DFT results

r2SCAN with HSE06 band edges + a polaron self-interaction correction predicts that a Ge dopant on a C site in silicon carbodiimide nitride [Aea2] (for atomic reservoirs at Δμ(Ge) = -0.37 eV and Δμ(C) = 0 eV, zero being the pure element) (remark: the host itself is unstable; the chemical potentials are unsure; not converged with the cell's size; not checked against measurements) has a formation energy with Fermi level at valence band top (charge +1) of 2.84 eV.
r2SCAN with HSE06 band edges + a hydrogenic model with r2SCAN's band mass predicts that a Sn dopant on a Ga site in corundum-type gallia (under the most favourable growth conditions for the dopant, Δμ_Sn = 0 eV and Δμ_Ga = -0.93 eV relative to the elemental phases) (remark: not checked against measurements) has a formation energy with Fermi level at valence band top (charge 0) of 1.81 eV.
r2SCAN with HSE06 band edges + a polaron self-interaction correction gives a La dopant on a Sc site in ScAl$_{7}$N$_{8}$ [Cm] (ordered alloy, under the most favorable growth conditions for the defect, Δμ_La = -0.42 eV and Δμ_Sc = -1.7 eV relative to the elemental phases) (remark: the host itself is unstable; the chemical potentials are unsure; not checked against measurements) a formation energy with Fermi level at valence band top (charge +1) of 1.01 eV.
r2SCAN with HSE06 band edges predicts that a Fe dopant on a Ga site in zincblende gallium(III) arsenide [F$\bar{4}$3m] (under the most favourable growth conditions for the dopant, Δμ_Fe = -0.04 eV and Δμ_Ga = -0.73 eV relative to the elemental phases) (remark: not checked against measurements) has a formation energy with Fermi level at valence band top (charge 0) of 0.93 eV, a formation energy with Fermi level at valence band top (charge -1) of 1.59 eV, a formation energy with Fermi level at valence band top (charge -2) of 3.13 eV and a formation energy with Fermi level in mid gap of 0.91 eV.
r2SCAN with HSE06 band edges gives a C dopant on an O site in hafnium dioxide [P4$_{2}$/nmc] (under the most favourable growth conditions for the dopant, Δμ_C = 0 eV and Δμ_O = -4.55 eV relative to the elemental phases) (remark: not checked against measurements) a formation energy with Fermi level at valence band top (charge -1) of 7.32 eV and a formation energy with Fermi level at valence band top (charge -2) of 9.94 eV.
r2SCAN with HSE06 band edges gives Pt at an interstitial site in GeSi$_{3}$ [P$\bar{4}$m2] (alloy with ordered site occupancies, growth conditions best suited to forming the defect, μ_Pt − μ_Pt(elemental) = -1.38 eV) (remark: a lower state may be missing; not checked against measurements) a formation energy with Fermi level at valence band top (charge 0) of 2.61 eV.
r2SCAN with HSE06 band edges gives an Ag substitutional in cubic diamond (carbon) (under the most favourable growth conditions for the dopant, Δμ_Ag = 0 eV and Δμ_C = 0.12 eV relative to the elemental phases) (remark: not converged with the cell's size; not checked against measurements) a formation energy with Fermi level at valence band top (charge +1) of 13.07 eV, a formation energy with Fermi level at valence band top (charge 0) of 14.71 eV, a formation energy with Fermi level at valence band top (charge -1) of 18.21 eV, a formation energy with Fermi level at valence band top (charge -2) of 22.75 eV and a formation energy with Fermi level in mid gap of 14.71 eV.
r2SCAN with HSE06 band edges predicts that a P dopant on an O site in ferroelectric lithium metatantalate [R3c] (under the most favourable growth conditions for the dopant, Δμ_P = -0.2 eV and Δμ_O = -3.63 eV relative to the elemental phases) (remark: an unsure finite-size correction; not checked against measurements) has a formation energy with Fermi level at valence band top (charge +7) of -19.16 eV.
r2SCAN with HSE06 band edges predicts that Ru at an interstitial site in rutile stannic oxide [P4$_{2}$/mnm] (under the most favourable growth conditions for the dopant, Δμ_Ru = 0 eV relative to the elemental phase) (remark: a lower state may be missing; the defect may not keep this charge in a larger cell; an unsure finite-size correction; not checked against measurements) has a formation energy with Fermi level at valence band top (charge +5) of -3.60 eV.
r2SCAN with HSE06 band edges + a polaron self-interaction correction gives Al at an interstitial site in hafnium zirconate [P2$_{1}$] (alloy with ordered site occupancies, growth conditions best suited to forming the defect, μ_Al − μ_Al(elemental) = -0.49 eV) (remark: a lower state may be missing; not checked against measurements) a formation energy with Fermi level at valence band top (charge +2) of -3.82 eV.
r2SCAN with HSE06 band edges predicts that Ti at an interstitial site in 4H-carborundum [P6$_{3}$mc] (under the most favourable growth conditions for the dopant, Δμ_Ti = -1.51 eV relative to the elemental phase) (remark: a lower state may be missing; an unsure finite-size correction; not checked against measurements) has a formation energy with Fermi level at valence band top (charge +4) of 2.79 eV and a formation energy with Fermi level at valence band top (charge +3) of 3.25 eV.
r2SCAN+rVV10 with HSE06 band edges gives Al at an interstitial site in In$_{4}$AsP$_{3}$ [P$\bar{4}$3m] (alloy with ordered site occupancies, growth conditions best suited to forming the defect, μ_Al − μ_Al(elemental) = -0.76 eV) (remark: a lower state may be missing; an unsure finite-size correction; not checked against measurements) a formation energy with Fermi level at valence band top (charge +3) of 0.64 eV and a formation energy with Fermi level in mid gap of 2.35 eV.
r2SCAN with HSE06 band edges + a hydrogenic model with r2SCAN's band mass gives In on Cd's site in zinc-blende CdS [F-43m] (in the growth that favours it most, with chemical potentials relative to the elements of 0 eV for In and -0.21 eV for Cd) (remark: not checked against measurements) a formation energy with Fermi level at valence band top (charge 0) of 0.38 eV.
r2SCAN with HSE06 band edges gives a H dopant on a N site in disilicon dinitride oxide [Cmc2$_{1}$] (under the most favourable growth conditions for the dopant, Δμ_H = -0.71 eV and Δμ_N = -2.3 eV relative to the elemental phases) (remark: not checked against measurements) a formation energy with Fermi level at valence band top (charge +2) of -0.41 eV, a formation energy with Fermi level at valence band top (charge +1) of 2.03 eV, a formation energy with Fermi level at valence band top (charge 0) of 3.60 eV, a formation energy with Fermi level at valence band top (charge -1) of 8.68 eV, a formation energy with Fermi level at valence band top (charge -2) of 13.62 eV and a formation energy with Fermi level in mid gap of 3.60 eV.
r2SCAN with HSE06 band edges predicts that a Zr dopant on an Y site in YAl$_{3}$N$_{4}$ [Cm] (ordered alloy, under the most favorable growth conditions for the defect, Δμ_Zr = -3.08 eV and Δμ_Y = -2.89 eV relative to the elemental phases) (remark: the host itself is unstable; the chemical potentials are unsure; not checked against measurements) has a formation energy with Fermi level at valence band top (charge +1) of -3.01 eV, a formation energy with Fermi level at valence band top (charge -1) of 4.99 eV and a formation energy with Fermi level in mid gap of -1.16 eV.
r2SCAN with HSE06 band edges gives N at an interstitial site in rocksalt magnesia (under the most favourable growth conditions for the dopant, Δμ_N = -1.03 eV relative to the elemental phase) (remark: a lower state may be missing; not converged with the cell's size; not checked against measurements) a formation energy with Fermi level at valence band top (charge +2) of 4.79 eV.
r2SCAN with HSE06 band edges gives a B dopant on a Ti site in tetragonal perovskite barium titanium oxide (under the most favourable growth conditions for the dopant, Δμ_B = -5.17 eV and Δμ_Ti = -8.24 eV relative to the elemental phases) (remark: the perfect host is probably unstable at 0 K; not checked against measurements) a formation energy with Fermi level at valence band top (charge +3) of 0.48 eV, a formation energy with Fermi level at valence band top (charge +2) of 0.89 eV, a formation energy with Fermi level at valence band top (charge -1) of 3.21 eV and a formation energy with Fermi level in mid gap of 1.56 eV.
r2SCAN with HSE06 band edges gives Al at an interstitial site in rutile magnesium difluoride [P4$_{2}$/mnm] (under the most favourable growth conditions for the dopant, Δμ_Al = 0 eV relative to the elemental phase) (remark: a lower state may be missing; an unsure finite-size correction; not checked against measurements) a formation energy with Fermi level at valence band top (charge +3) of -14.33 eV, a formation energy with Fermi level at valence band top (charge +2) of -7.67 eV and a formation energy with Fermi level in mid gap of -0.13 eV.
r2SCAN with HSE06 band edges predicts that a Ru dopant on an Al site in zincblende aluminium arsenide (under the most favourable growth conditions for the dopant, Δμ_Ru = -0.6 eV and Δμ_Al = -0.88 eV relative to the elemental phases) (remark: not checked against measurements) has a formation energy with Fermi level at valence band top (charge +1) of 1.67 eV, a formation energy with Fermi level at valence band top (charge 0) of 2.68 eV, a formation energy with Fermi level at valence band top (charge -1) of 4.32 eV, a formation energy with Fermi level at valence band top (charge -2) of 6.48 eV, a formation energy with Fermi level at valence band top (charge -3) of 9.37 eV and a formation energy with Fermi level in mid gap of 2.68 eV.
r2SCAN with HSE06 band edges predicts that P on Y's site in cubic Y2O3 [Ia-3] (on the 24d site with 6 O neighbours at a mean 2.28 Å, in the growth that favours it most, with chemical potentials relative to the elements of -0.07 eV for P and -3.67 eV for Y) (remark: not checked against measurements) has a formation energy with Fermi level at valence band top (charge +2) of -3.93 eV, a formation energy with Fermi level at valence band top (charge +1) of 0.62 eV, a formation energy with Fermi level at valence band top (charge 0) of 3.50 eV and a formation energy with Fermi level in mid gap of 1.72 eV.
r2SCAN with HSE06 band edges gives a Ta dopant on a Zr site in ferroelectric orthorhombic zirconium oxide (under the most favourable growth conditions for the dopant, Δμ_Ta = -0.09 eV and Δμ_Zr = -2.61 eV relative to the elemental phases) (remark: not checked against measurements) a formation energy with Fermi level at valence band top (charge +1) of -3.86 eV, a formation energy with Fermi level at valence band top (charge 0) of 0.79 eV, a formation energy with Fermi level at valence band top (charge -1) of 5.68 eV and a formation energy with Fermi level in mid gap of -1.11 eV.
r2SCAN with HSE06 band edges gives a C dopant on a Si site in quartz (silicon dioxide) [P3$_{2}$21] (under the most favourable growth conditions for the dopant, Δμ_C = -1.89 eV and Δμ_Si = -6.86 eV relative to the elemental phases) (remark: not checked against measurements) a formation energy with Fermi level at valence band top (charge +2) of 0.63 eV, a formation energy with Fermi level at valence band top (charge 0) of 2.08 eV, a formation energy with Fermi level at valence band top (charge -1) of 9.80 eV, a formation energy with Fermi level at valence band top (charge -2) of 16.57 eV and a formation energy with Fermi level in mid gap of 2.08 eV.
r2SCAN with HSE06 band edges + a hydrogenic model with r2SCAN's band mass gives a Ta dopant on a Sr site in cubic perovskite strontium titanium oxide (under the most favourable growth conditions for the dopant, Δμ_Ta = -0.55 eV and Δμ_Sr = -2.83 eV relative to the elemental phases) (remark: not checked against measurements) a formation energy with Fermi level at valence band top (charge +2) of -4.49 eV, a formation energy with Fermi level at valence band top (charge +1) of -1.16 eV and a formation energy with Fermi level at valence band top (charge 0) of 2.17 eV.
r2SCAN+rVV10 with HSE06 band edges predicts that a Cr dopant on an As site in α-arsenic(III) telluride (4i site, CN = 6 (Te), d$_{avg}$ = 2.87 Å, optimal growth limit for incorporation, with μ_Cr − μ_Cr(elemental) = -1.18 eV and μ_As − μ_As(elemental) = 0 eV) (remark: the defect may not keep this charge in a larger cell; not checked against measurements) has a formation energy with Fermi level at valence band top (charge -2) of 2.49 eV.